Simulation summary

Q: What does r2SCAN+rVV10 give for the reaction O(surface) + 2 HF(g) → 2 F(surface) + H2O(g) on initially clean monoclinic ZrO2(-111) with 1.5 × 10¹⁴ O atoms per cm² replaced, each by 2 F atoms (1.33 nm² surface cell) (remark: not checked against measurements)?
A: The mean reaction energy (from zero up to this coverage) is -2.60 eV and the mean reaction energy (from 0.8 per nm² up to this coverage) is -2.52 eV.

Task: estimate the HSE06 (relaxed in HSE06) result for an O vacancy in amorphous In-Ga-Zn oxide (In:Ga:Zn = 1:3:2) (168-atom sample no. 1, Fermi level at the conduction band minimum, against ½O2) (remark: a learned potential made the glass; not checked against measurements; corrected for the glass's own relaxation).
Answer: formation energy at the most stable site (charge +2) 2.64 eV

Task: estimate the PBEsol result for the anatase polymorph of TiO2 with 1 Y and 1 P incorporated substitutionally at Ti sites for every 8 formula units (lowest-energy configuration found, zero stress, space group Cm, ideal anatase axes with a ≤ b) (remark: not checked against measurements; the anatase cell is partly reconstructed; includes local shifts around the defects).
Answer: mean polar displacement of Ti along a 0.000 Å, mean polar displacement of Ti along b 0.240 Å, mean polar displacement of Ti along c 0.103 Å and ionic polarization from formal charges 6.2 μC/cm²

Q: What does ωB97X-D3(BJ) give for gaseous SiBr(NMe2)3⁺ (doublet, cation of: bromotris(dimethylamino)silane)?
A: The zero-point energy is 6.845 eV.

Q: What does scalar-relativistic r2SCAN give for an isolated system of one neutral zirconium atom and one neutral lead atom (classical trajectories on the repulsive branch of the lowest potential curve found, at the stated c.m. energy) (remark: not checked against measurements)?
A: The momentum-transfer cross section (at 100 eV) is 5.77 Å², the momentum-transfer cross section (at 300 eV) is 3.65 Å², the momentum-transfer cross section (at 1000 eV) is 2.08 Å² and the momentum-transfer cross section (at 3000 eV) is 1.15 Å².

Task: estimate the ωB97M-V/C-PCM//B3LYP-D4 result for the wet-etch step in which H3PO4 in water breaks the Si-O bond of the SiO2 cluster model Si(OSiH3)3-OSiH3 (3 additional explicit water molecules, 1 M etchant, associative mechanism) (remark: this method missed its lab check).
Answer: Gibbs energy barrier at 25 °C (largest rise from the reactants or any minimum reached first) 76.2 kJ/mol and log10 of the Eyring rate per bond in s⁻¹ (25 °C, 1 mol/L of etchant) -0.6

Q: What does PBE0-D3(BJ)//ωB97X-D3(BJ) give for the gas-phase adduct of MoO2Cl2 with N2H4 preceding protonolysis to MoO2(NH2NH)Cl and HCl (singlet spin state) (remark: not checked against measurements)?
A: The enthalpy at 298 K relative to the separated reactants is -83.4 kJ/mol.

Q: What does PBEsol + non-self-consistent spin-orbit coupling on rescaled r2SCAN geometries give for a free-standing 0.62 nm thick (100) film of Ag (space group Fm-3m) (3 atomic layers, 300 K, current along [011]) (remark: not checked against measurements)?
A: The ballistic conductance per width (Fermi level shifted by -0.2 eV) is 7.01 G₀/nm, the ballistic conductance per width (Fermi level shifted by -0.1 eV) is 7.23 G₀/nm, the ballistic conductance per width (Fermi level shifted by +0.1 eV) is 7.83 G₀/nm and the ballistic conductance per width (Fermi level shifted by +0.2 eV) is 7.98 G₀/nm.